Calculated properties

Task: estimate the r2SCAN+U+rVV10 result for WBrCl2 (C2/m).
Answer: magnetic moment 0.00 μB/atom

Task: estimate the r2SCAN+U result for Li2Mn(SO4)F2 (P-1).
Answer: density 3.16 g/cm³ and energy above competing phases 17 meV/atom

Task: estimate the DD-r2SCANH with spin-orbit coupling result for Li2ZnSiO4 (C222_1).
Answer: theoretical band gap 8.01 eV

Experimentally, BaTa2O6 (hexagonal, P6/mmm) has a density of 7.65 g/cm³ (experimental density).
Q: What does DFT-r2SCAN give for BaTa2O6 (Cmcm)?
A: The density is 7.47 g/cm³, the energy above competing phases is 26 meV/atom and the cohesive energy is 7.15 eV/atom.

Task: estimate the DFT-r2SCAN result for LaPt2Be (P6_222).
Answer: density 12.00 g/cm³, energy above competing phases 75 meV/atom, cohesive energy 5.79 eV/atom and states at Fermi level 0.61 per eV per atom

Q: What does r2SCAN+U give for Bi3Ga3Cr2O12 (Ia-3d)?
A: The formation energy is -1.93 eV/atom.

Task: estimate the r2SCAN+rVV10 result for Ba2HOCl (Cmme).
Answer: formation energy -2.24 eV/atom

Task: estimate the DFT-HSE06 result for Li2Sr2O3 (I2_13).
Answer: theoretical band gap 3.74 eV

Task: estimate the r2SCAN+U result for CrIrO4 (Cmmm) (remark: the magnetic order is undecided).
Answer: largest atomic moment 2.21 μB, magnetisation 0.31 T, size of the spin polarisation at Fermi level 1 % and lead of parallel spins over the best other order 3.1 meV per magnetic atom

Q: What does DFT-r2SCAN give for YMnPt (P6_3/mmc)?
A: The magnetic moment is 0.00 μB/atom.

Q: What does DFT-PBEsol give for ordered Mg0.3Zn0.7Te (P-4m2)?
A: The magnetic moment is 0.00 μB/atom.

Task: estimate the r2SCAN+U result for kotoite-type Ni3(BO3)2.
Answer: shear modulus 82.7 GPa and Young's modulus 213 GPa

Q: What does DFT-r2SCAN give for BeCO3 (Ama2)?
A: The electronic permittivity by r2SCAN is 2.38.

Task: estimate the a study of an altermagnet's splitting in HSE06 (with r2SCAN+U+rVV10's k-mesh correction) result for MoBr2Cl (Fddd).
Answer: mean altermagnetic splitting in HSE06 0.032 eV

Task: estimate the DFT-r2SCAN result for CoFeVO4 (Imma) (remark: the magnetic order is undecided).
Answer: largest atomic moment 3.77 μB, magnetisation 0.00 T and size of the spin polarisation at Fermi level 100 %

Task: estimate the r2SCAN+U result for Ba3Fe2O7 (Pm).
Answer: density 6.02 g/cm³ and energy above competing phases 22 meV/atom

Q: What does DFT-HSE06 give for Li2TiN2 (Ibam)?
A: The theoretical least direct gap is 3.32 eV and the density is 2.60 g/cm³.

Task: estimate the DFT-r2SCAN result for NbNi6Al (Pmm2).
Answer: formation energy -0.31 eV/atom

Q: What does DFT-r2SCAN give for Cs13Fe2O5 (P321)?
A: The volume is 68.1 Å³/atom.

Q: What does DFT-r2SCAN give for AgScSe2 (P2_12_12_1)?
A: The magnetic moment is 0.00 μB/atom.

Task: estimate the DFT-r2SCAN result for CsCuF5 (Immm).
Answer: volume 16.2 Å³/atom

Q: What does DFT-HSE06 give for YCu3P2 (P-3m1)?
A: The theoretical band gap is 0.00 eV.

Q: What does DFT-r2SCAN give for CaCuGe (P6_3/mmc)?
A: The bulk modulus is 61 GPa.

Task: estimate the r2SCAN+rVV10 result for Mn7Sb2S10 (C2).
Answer: largest atomic moment 4.10 μB, magnetisation 0.00 T and lead of parallel spins over the best other order -193 meV per magnetic atom

Q: What does DFT-HSE06 give for TiRhAs (Pnma)?
A: The theoretical band gap is 0.00 eV.

Task: estimate the DFT-r2SCAN result for PrAg4Zn (F-43m).
Answer: density 8.77 g/cm³, energy above competing phases 77 meV/atom and states at Fermi level 0.58 per eV per atom

Q: What does DFT-r2SCAN give for Zn3SnO2N2 (Pm)?
A: The density is 6.11 g/cm³, the energy above competing phases is 49 meV/atom and the cohesive energy is 3.68 eV/atom.

Task: estimate the DFT-PBE result for Ca2Rh5B4 (Fmmm).
Answer: magnetic moment 0.00 μB/atom

Q: What does r2SCAN+U give for MnAs2O6 (P-31m)?
A: The largest atomic moment is 4.34 μB, the magnetisation is 0.00 T and the lead of parallel spins over the best other order is -4 meV per magnetic atom.

Q: What does r2SCANh give for FeO (C2/m)?
A: The magnetic moment is 0.28 μB/atom.

Task: estimate the DFT-r2SCAN result for CsRbSn2 (C2/c).
Answer: density 4.02 g/cm³, energy above competing phases 11 meV/atom and cohesive energy 2.37 eV/atom

Q: What does DFT-PBE give for NaMnTiI7 (R3)?
A: The largest atomic moment is 4.13 μB, the magnetisation is 0.00 T and the lead of parallel spins over the best other order is -2 meV per magnetic atom.